compound	case	method	remark	activation barrier from the separately adsorbed reactants [eV]
reaction TaCl<sub>5</sub>* + AlI<sub>2</sub>* → TaCl<sub>4</sub>* + AlClI<sub>2</sub>* on the Al-terminated Al<sub>3</sub>Ta(110) surface	-	rev-vdW-DF2	this method missed its lab check	0.10
elementary step AlH(CH3)2* + TiI4* → AlH(CH3)2I* + TiI3* on the Al-terminated (110) surface of γ-TiAl	-	optB88-vdW//rev-vdW-DF2	the same calculation in rev-vdW-DF2 missed its lab check; an adsorbed state has a lower form, perhaps behind a barrier; close to its periodic image, so may depend on the cell's size; only an estimate, as no saddle converged; the top lies below the separated reactants or products	-1.31
reaction Ru(chd)(CO)3* + O* → Ru(CO)3* + cyclo[CH(O)CH2CH2CHCHCH]* on Ru(10-15)	chd: 1,3-cyclohexadiene	optB88-vdW//rev-vdW-DF2	the same calculation in rev-vdW-DF2 missed its lab check; the barrier may be far too high, as the path may not begin at the reactant's lowest pose; only an estimate, as no saddle converged	2.36
the reaction SiBr* + H* → HBr* + Si* on Si-terminated hexagonal MoSi2(10-11)	-	RPBE//rev-vdW-DF2	-	1.71
reaction CH<sub>3</sub>CH<sub>2</sub>C(O)CHCHCHCHCH* + O* → CH<sub>3</sub>CH<sub>2</sub>C(O)CHCHCCHCH* + OH* on the Mo(110) surface	-	rev-vdW-DF2	this method missed its lab check	1.37
reaction Al(CH3CH(CH2)CH3)* + H* → Al* + CH3CH(CH3)CH3* on Al-terminated RuAl(100)	-	r²SCAN+rVV10//rev-vdW-DF2	the same calculation in rev-vdW-DF2 missed its lab check; a lower minimum lies just before the saddle	1.31
surface reaction AlH(CH<sub>3</sub>)<sub>2</sub>(ads) + ScCl<sub>3</sub>(ads) → AlH(CH<sub>3</sub>)<sub>2</sub>Cl(ads) + ScCl<sub>2</sub>(ads) on Al/Sc-terminated Al<sub>3</sub>Sc(111)	-	RPBE//rev-vdW-DF2	the saddle has no imaginary mode on a rigid slab	1.11
reaction Rh(EtCp)(chd)* + H* → Rh(chd)* + EtCpH* on Rh(111)	EtCpH: 1-ethylcyclopentadiene, chd: 1,3-cyclohexadiene	optB88-vdW//rev-vdW-DF2	the same calculation in rev-vdW-DF2 missed its lab check; the path may rise further; only an estimate, as no saddle converged	0.71
reaction NH<sub>3</sub>* + F* → NH<sub>2</sub>* + HF* on the Co(0001) surface	-	r²SCAN+rVV10//rev-vdW-DF2	the same calculation in rev-vdW-DF2 missed its lab check; the top lies below the separated reactants or products	1.05
the reaction Si3H8* + Cl* → SiH3SiH2SiH2* + HCl* on Si-terminated TaSi2(10-12)	-	optB88-vdW//rev-vdW-DF2	the same calculation in rev-vdW-DF2 missed its lab check; only an estimate, as no saddle converged	0.66
the reaction H2* + F* → HF* + H* on Ir(111) precovered with 7.8 F per nm²	1.03 nm² cell	r²SCAN+rVV10//rev-vdW-DF2	the same calculation in rev-vdW-DF2 missed its lab check on clean surfaces' barriers; an adsorbed state may be short-lived	0.16
the reaction CH2NCH2* + O* → CH2NCH* + OH* on Cu(111)	-	optB88-vdW//rev-vdW-DF2	the same calculation in rev-vdW-DF2 missed its lab check	1.05